Crystal	Case	Functional	Remark	Binding energy of the Ir 4f7/2 photoemission line (zero at the Fermi level, calibrated using one measured line) [eV]	Iridium 4f7/2 core-electron binding energy shift (ΔCEBE) from the same level in the substrate [eV]
Ir(111), with a quarter layer of O in fcc hollows (2×2)	surface Ir atom (bonded to 9 Ir, and to P of the adsorbate; 1.1 Å below the adsorbate-free surface's top heavy atom) beside intact adsorbed PH3, coverage 0.98 per nm²	RPBE ΔSCF on r2SCAN+rVV10 geometries	its lab check passed, but had no case like this; at best metastable, as a reacted form is lower	60.57	-0.24